Calculated properties

Within RPBE on rescaled PBEsol geometries, the A step (close-packed, with a square microfacet) on the Ti-ended (111) surface of TiN (Fm-3m) (unreconstructed, one layer high, from the vicinal (223) surface with terraces 12.0 Å wide, lowest-energy edge termination in PBEsol at midway chemical potentials, whose least coordinated atom is N with 3 neighbours, with 1.3 more N atoms per period than the crystal and its terraces would have) (remark: such dipoles came out smaller than the few measured ones) is found to have a step-induced dipole moment μ per edge repeat (μ > 0 lowers the work function) of 0.333 D.

The step along the [1̄21̄0] direction, of the type produced by an offcut toward (0001), on the (101̄1)-oriented surface of cobalt (P6₃/mmc, #194) (unreconstructed, terrace ending in a close pair of planes, one layer high, from the vicinal (20-23) surface with terraces 10.0 Å wide, lowest-energy edge termination in PBEsol, whose least coordinated atom is Co with 7 neighbours) was studied in LDA on rescaled PBEsol geometries (remark: such dipoles came out smaller than the few measured ones), where its step-induced dipole moment μ per edge repeat (μ > 0 lowers the work function) equals 0.128 D.

Within GGA-PBEsol, the step along the [011̄] direction, of the type produced by an offcut toward (111), on the (211)-oriented surface of tungsten (Im3̄m, #229) (unreconstructed, one layer high, from the vicinal (855) surface with terraces 11.8 Å wide) (remark: such dipoles came out smaller than the few measured ones) is found to have a step-induced dipole moment μ per edge repeat (μ > 0 lowers the work function) of 0.164 D.

The ledge along [11̄1] on the (110)-oriented surface of tungsten disilicide (C11b structure, unreconstructed, one layer high, from the vicinal (4 3 -1) surface with terraces 13.7 Å wide, third lowest-energy edge termination in PBEsol at midway chemical potentials, whose least coordinated atom is W with 5 neighbours, with 1 fewer Si atom per period than the crystal and its terraces would have) was studied in LDA on rescaled PBEsol geometries (remark: such dipoles came out smaller than the few measured ones), where its step-induced dipole moment μ per edge repeat (μ > 0 lowers the work function) equals 0.333 D.

The [112̄]-oriented open step edge on the (111) face of nickel (Fm3̄m, #225) (unreconstructed, one layer high, from the vicinal (243) surface with terraces 7.3 Å wide) was studied in GGA-PBEsol (remark: such dipoles came out smaller than the few measured ones), where its step-induced dipole moment μ per edge repeat (μ > 0 lowers the work function) equals 0.314 D.

The step along [1-12] on the (110) surface of Rh (Fm-3m) (unreconstructed, one layer high, from the vicinal (7 5 -1) surface with terraces 6.5 Å wide) was studied in LDA on rescaled PBEsol geometries (remark: rough, as it depends on the slab's thickness; such dipoles came out smaller than the few measured ones), where its step-induced dipole moment μ per edge repeat (μ > 0 lowers the work function) equals -0.017 D.